Simulation summary

Task: estimate the DFT (r2SCAN) result for interstitial H in amorphous InGaZnO4 of low density (4.75 g/cm³) (mean over sites) (remark: a learned potential made the glass; not checked against measurements; in r2SCAN it would probably ionise first at some sites).
Answer: smallest activation energy for an elementary H jump between metal cations, charge state -1 0.69 eV